According to PBE, a (010) slab of β-NaFeO2-type ZnGeN2 (9.7 Å thick layer) has an ionization potential (IP) of 5.98 eV.
According to revPBE, an isolated sheet of Hf3SeS5 has an ionization potential (IP) of 6.09 eV.
At the PET-OMAD-S (machine-learned potential) level, a P-for-S substitution in NbWSSe3 (P3m1, no. 156) (1 out of 4) (remark: doubtful: it includes the strain energy of another functional's geometry) shows an energy of substitution of 1.32 eV.
At the PBE+D3(BJ) level, a neutral Zr interstitial in ZrCl3 (P6_3/mcm, no. 193) (24-site supercell) shows an average DOS within approximately ±0.4 eV of the Fermi level of 0.494 states/eV per atom.
At the PBEsol level, Ca8Bi4SO (Cmmm, no. 65) shows a volume per atom of 28.2 Å³/atom.
Measurements on bulk In0.5Ga0.5P (alloy, F-43m) find a band gap of 1.9 eV (298 K, direct, random alloy (disordered Ga/In)). At the GLLB-SC level, a (11-20) slab of ordered In0.5Ga0.5P (P3m1, no. 156) (6.0 Å thick layer) shows a calculated minimum vertical band gap of 2.495 eV.
At the HSE06@PBE level, SnSi3 (Pmn21) shows a calculated minimum vertical band gap of 0.802 eV.
At the MACE-MPA-0+D3(BJ) (machine-learned potential) level, a (11-20) slab of ordered Mg0.5Zn0.5O (P3m1, no. 156) (8.2 Å thick layer) shows a surface energy σ of 1.48 J/m².
At the LDA level, a (11-20) slab of ordered Zr0.5Ti0.5N (R-3m, no. 166) (7.8 Å thick layer) (remark: doubtful) shows an average DOS within approximately ±0.2 eV of the Fermi level of 0.488 states/eV per atom.
According to LDA, Mg2SiSe6S (R3, no. 146) (remark: doubtful) has an effective mass of electrons of 0.26 m_e.
According to PBEsol+D3(BJ), a neutral Mg interstitial in MgCd2Zn3O6 (P3m1, no. 156) (pure-element reservoirs, 36-atom supercell) (remark: doubtful: it includes the strain energy of another functional's geometry) has a defect formation energy of -1.57 eV.
According to TPSS, a Zr-for-Ti substitution in cubic Laves phase TiCo2 (25% Zr doping) has an average DOS within approximately ±0.4 eV of the Fermi level of 1.369 states/eV per atom.